DFT results

crystal & symmetry & functional & result \\
\hline
BaCaLaBiO6 & P-1 & r2SCAN + SOC & spin-orbit-induced spin splitting in the valence band 0.00 meV; valence-band spin-splitting coefficient α 0.00 eV Å; spin splitting Δ_CB 0.00 meV; linear spin-splitting coefficient of the conduction band 0.00 eV Å \\
K6PbF8 (potassium lead fluoride) & R-3 & r2SCAN + SOC & spin-orbit-induced spin splitting in the valence band 0.00 meV; valence-band spin-splitting coefficient α 0.00 eV Å; spin splitting Δ_CB 0.00 meV; linear spin-splitting coefficient of the conduction band 0.00 eV Å \\
C12H10Br4Hg2N4 & P-1 & r2SCAN + SOC & spin-orbit-induced spin splitting in the valence band 0.00 meV; valence-band spin-splitting coefficient α 0.00 eV Å; spin splitting Δ_CB 0.00 meV; linear spin-splitting coefficient of the conduction band 0.00 eV Å \\
Cs4Ta2S11 (cesium tantalum sulfide) & Pca2_1 & r2SCAN + SOC & spin-orbit-induced spin splitting in the valence band 0.00 meV; spin splitting Δ_CB 2 meV \\